Computed values

formula  system  method  remark  result
N_O defect in amorphous InGaZnO<sub>4</sub> with a low mass density of 4.75 g cm⁻³  O site, original bond lengths 1.84 Å (Ga), 2.04 Å (In), 2.11 Å (In)  DD-PBE0  a learned potential made the glass; not checked against measurements, and a related check on crystals missed; a single hole may be bound too weakly; one site in one model  U_eff -0.30 eV
third transition state in the aqueous cleavage of the Ge-N bond of GeF3-NH2 (a cluster model of the oxidised surface of a nitride of Ge) by acid hydrolysis with H3O⁺  3 further explicit waters, etchant at 1 mol/L, associative path; at this point: Ge-O forms  ωB97M-V/SMD//B3LYP-D4  -  bond order (Wiberg) of the Ge–N linkage to the departing fragment 0.59; IAO-derived charge of the germanium center 1.89 e; intrinsic atomic orbital (IAO) charge of the departing nitrogen -0.74 e; WBI of the forming Ge–O bond 0.04